Formula	Symmetry	Method	Wavenumber ν̃ of the most intense IR line [cm-1]	Integrated molar absorption coefficient of the strongest IR band [km/mol]	IR intensity summed over all modes [km/mol]	Maximum polar LO phonon wavenumber [cm-1]
K2NiF4-type Cs2CdCl4	I4/mmm	r2SCAN+rVV10 and r2SCAN	249	211	815	269
BeZnSn2As4	I-42m	r2SCAN	482	458	1451	487
DyAgTe2	P-42_1m	r2SCAN+rVV10 and r2SCAN	145	273	736	171
BaGaGeH	P3m1	r2SCAN	863	4252	8306	1286
SrCa2Bi2	P-3m1	r2SCAN+rVV10 and r2SCAN	167	385	851	188
niobyl phosphate (NbO(PO4))	P4/n	r2SCAN	1009	5413	10534	1227
BaCaMgSb2	Cmc2_1	r2SCAN+rVV10 and r2SCAN	171	339	1299	272
SrCa5Te6	C2/m	r2SCAN+rVV10 and r2SCAN	158	878	2985	224
AlGeP	P3m1	r2SCAN	429	534	1057	473
Cu2WTe4	I-42m	r2SCAN+rVV10 and r2SCAN	239	106	145	247
LaYCu2O2Te2	P4mm	r2SCAN	309	3010	5741	527
chalcopyrite zinc germanium arsenide	-	r2SCAN	272	277	537	283
SrAl4Sb2O12	I4/m	r2SCAN	515	3202	13729	860
copper arsenate (Cu3(AsO4)2)	P-1	r2SCAN and HSE06	708	1552	6952	936
BaMnSbF	P4/nmm	PBEsol+U	193	336	1064	310
Li2MnSiO4	Pnma	r2SCAN+U and HSE06	889	885	4473	1009
InSbSe	Pm	r2SCAN+rVV10 and r2SCAN	171	119	330	221
ErScS3	Pnma	r2SCAN	240	650	3566	406
CaMgSc4S8	R3m	r2SCAN	214	2643	8869	412
CaGa2Sb2O7	R32	r2SCAN	612	1957	7162	895
W2MoSe6	P-6m2	r2SCAN+rVV10 and r2SCAN	287	85.8	149	355
NH4LiPO3F	P21/c	r2SCAN+rVV10 and r2SCAN	3247	1092	7977	3387
Zn2FeRh3O8	R-3m	r2SCAN+U and HSE06	529	3597	7985	657
Rb3Mn2Cl7	I4/mmm	r2SCAN+U+rVV10 and HSE06	255	586	1838	294
Na2V(SO4)F3	P-1	r2SCAN+U and HSE06	1016	739	5050	1253
copper(II) selenate (CuSeO4)	Pnma	r2SCAN and HSE06	709	665	3069	962
cubic double perovskite strontium aluminum niobate	-	r2SCAN	306	6346	11637	782
CuCoGaO4	Imma	r2SCAN+U and HSE06	405	1061	3766	664
Hf2Ni2AlSb	I-42d	r2SCAN	224	434	1812	318
rhombohedral cesium lead trifluoride	-	r2SCAN	159	659	1618	349
Bi3FeO7	P2_1	r2SCAN+U and PBEsol+U	215	1160	11620	640
La3CuSiSe7	P6_3	r2SCAN+rVV10 and r2SCAN	171	948	3306	448